Compound & Symmetry & Case & Functional & Shortest distance from Ti to the nearest Ti [Å] & Shortest distance from Ti to the nearest Al [Å] & Shortest distance from Al to the nearest Al [Å] \\
\hline
Al2Ti & Cmmm & aluminum atoms randomly occupying titanium lattice sites, concentration 19% on the titanium sublattice, 6.2 per 100 sites overall & DFT-PBEsol & 2.92 & 2.67 & 2.67 \\